We ran GGA-PBEsol on Pb2HfTiO6 [Fm-3m] (under uniaxial strain of +1.2% in the [110] direction) (remark: doubtful) and found that its hole effective mass mh* harmonically averaged over directions is 0.440 m_0.

When BaSnHf2O6 [Pmm2] (+1.6% (001) biaxial strain, out-of-plane dimension fixed) is calculated with r²SCAN (remark: doubtful), the hole effective mass mh* harmonically averaged over directions is 2.216 m_0.

When YSc2InN4 [Pmm2] (+2% (001) biaxial strain, out-of-plane dimension fixed) is calculated with GGA-PBEsol, the hole effective mass mh* harmonically averaged over directions is 0.371 m_0, the E(ε) − E(0) is 13.22 meV atom⁻¹ and the mean in-plane stress (negative in compression) is 8.515 GPa.

When AuAlF4 [Cmmm] (using the AgAlF4 cell parameters) is calculated with PBE+D4 (remark: doubtful), the hole effective mass mh* harmonically averaged over directions is 1.601 m_0.

In the lab, unstrained SiC (3C, F-43m) shows a hole mass of 0.45 m_e. We ran SCAN on 3C-SiC (under uniaxial strain of -1.5% in the [001] direction, other dimensions fixed) and found that its hole effective mass mh* harmonically averaged over directions is 0.479 m_0, its E(ε) − E(0) is 3.133 meV atom⁻¹ and its σ_uniaxial (tensile > 0) is -6.248 GPa.

When W4S3Se5 [P3m1] (+1% biaxial strain in the (0001) plane) is calculated with r2SCAN+D3(BJ), the hole effective mass mh* harmonically averaged over directions is 0.734 m_0, the E(ε) − E(0) is 3.069 meV atom⁻¹ and the mean in-plane stress (negative in compression) is 2.568 GPa.

When ZrTiO4 [C2] is calculated with GGA-PBEsol, the hole effective mass mh* harmonically averaged over directions is 1.337 m_0.

We ran r²SCAN on SnSiC2 [P3m1] and found that its hole effective mass mh* harmonically averaged over directions is 0.504 m_0, its G_VRH is 124.9 GPa, its E_VRH is 302.0 GPa, its stiffness matrix element C11 is 351.7 GPa and its stiffness matrix element C12 is 91.54 GPa.

When ScAgTe2 [R3m] is calculated with GGA-PBE, the hole effective mass mh* harmonically averaged over directions is 0.239 m_0.

We ran optB88-vdW on SnSi2C3 [P3m1] and found that its hole effective mass mh* harmonically averaged over directions is 0.502 m_0.

When CaPbF4 [R-3m] is calculated with WC, the hole effective mass mh* harmonically averaged over directions is 4.636 m_0, the G_VRH is 27.58 GPa, the E_VRH is 74.77 GPa, the stiffness matrix element C11 is 114.9 GPa and the stiffness matrix element C12 is 66.85 GPa.

We ran LDA on GeSi4 [R3m] (+3% uniaxial strain along [0001], other dimensions held) and found that its hole effective mass mh* harmonically averaged over directions is 0.185 m_0.

We ran GGA-PBEsol on SnSi2O6 [C2] (+1.6% (001) biaxial strain, out-of-plane dimension fixed) (remark: doubtful) and found that its hole effective mass mh* harmonically averaged over directions is 3.106 m_0.

When Ga2AlN3 [Cmc21] is calculated with GLLB-SC, the hole effective mass mh* harmonically averaged over directions is 0.569 m_0.

We ran GGA-PBEsol on Rb4GaVF12 [P-3m1] (under uniaxial strain of +3% in the [0001] direction, other dimensions fixed) (remark: doubtful) and found that its hole effective mass mh* harmonically averaged over directions is 6.449 m_0.

We ran r2SCAN+D3(BJ) on GaAl3P3As [R3m] (under uniaxial strain of +2.4% in the [0001] direction, other dimensions fixed) and found that its hole effective mass mh* harmonically averaged over directions is 0.323 m_0.

When WMoSe4 [P-6m2] (+0.5% biaxial strain in the (0001) plane) is calculated with r²SCAN, the hole effective mass mh* harmonically averaged over directions is 0.793 m_0.

We ran optB88-vdW on HfGe3O8 [P2] (remark: doubtful) and found that its hole effective mass mh* harmonically averaged over directions is 1.950 m_0.

We ran PBE+D3(BJ) on W4Se7S [Cm] and found that its hole effective mass mh* harmonically averaged over directions is 0.819 m_0.

We ran r²SCAN on LaScB2S6 [R-3] (on the lattice of LuScB2S6) and found that its hole effective mass mh* harmonically averaged over directions is 0.660 m_0.

When NaLiMg2F6 [Amm2] is calculated with GGA-PBEsol (remark: doubtful), the hole effective mass mh* harmonically averaged over directions is 2.218 m_0.

We ran GGA-PBEsol on Ruddlesden-Popper Sr2ZrO4 [I4/mmm] (under uniaxial strain of -2.4% in the [001] direction, other dimensions fixed) (remark: doubtful) and found that its hole effective mass mh* harmonically averaged over directions is 1.504 m_0.

We ran WC on fluorite HfO2 (9 GPa) and found that its hole effective mass mh* harmonically averaged over directions is 0.716 m_0.

We ran r2SCAN+rVV10 on Mo4SSe3Te4 [Pm] and found that its hole effective mass mh* harmonically averaged over directions is 1.098 m_0.

When KCa4AsO3 [P-6m2] is calculated with GGA-PBE, the hole effective mass mh* harmonically averaged over directions is 2.164 m_0.

When BiSbSe2Br2 [P21/m] is calculated with PBE+D3, the hole effective mass mh* harmonically averaged over directions is 0.740 m_0.

We ran GGA-PBEsol on cubic BaTiO3 [Pm-3m] (+0.5% uniaxial strain along [110]) (remark: doubtful) and found that its hole effective mass mh* harmonically averaged over directions is 1.146 m_0.

When Ba4CdO5 [I4/mmm] is calculated with WC, the hole effective mass mh* harmonically averaged over directions is 1.076 m_0.

When KLiMn2O4 [Pmm2] is calculated with GGA-PBE (remark: doubtful), the hole effective mass mh* harmonically averaged over directions is 1.178 m_0.

When cubic perovskite KZnF3 is calculated with GGA-PBEsol (remark: doubtful), the hole effective mass mh* harmonically averaged over directions is 1.130 m_0.

When gamma-TaNO (under uniaxial strain of +1.6% in the [001] direction) is calculated with GGA-PBE (remark: doubtful), the hole effective mass mh* harmonically averaged over directions is 1.134 m_0.

We ran LDA on Pb2ZrTiO6 [I4/m] (-1.5% biaxial strain in the (001) plane) (remark: doubtful) and found that its hole effective mass mh* harmonically averaged over directions is 0.422 m_0.